Simulation summary

HSE06-D3(BJ)//r2SCAN+rVV10 predicts that the reaction C3H9Si* + H2 → C3H10Si + H* at a full inhibitor layer of hexamethyldisilazane (bound by SiMe3(NHSiMe3) + H* → SiC3H9* + SiC3H11N; 0.7 per nm²) on methylated a-SiO2 (SiOCH model) with 2.8 Si-CH3 and 1.4 OH per nm² (1.45 nm² cell) (remark: r2SCAN+rVV10 missed its lab check on layers' densities and losses; one patch of a glass that a learned potential made; the slab may have a lower form) has a ΔE‡ (from the adsorbed state) of 2.64 eV, an energy of the transition state with respect to the separated reactants of 2.56 eV, a ΔE, separated reactants → adsorbed products of 0.81 eV, a ΔE_rxn (separated reactants → separated products) of 1.37 eV and a ΔE_des (gaseous product) of 0.56 eV.

r2SCAN+rVV10 gives the reaction SiCl2(g) → SiCl2* (addition to dangling bonds; the Si atom bridges the two sites) at the two atoms of the upper terrace's last dimer (bare Si and bare Si) on clean, stepped (001) surface of silicon (2×1, SB steps, rebonded edge) (4.73 nm² cell) (remark: this method missed its lab check on barriers; no saddle was found; the steps were kept buckled, though a level form with spins is lower in some methods) an activation energy from the start of the reaction path of 0.00 eV.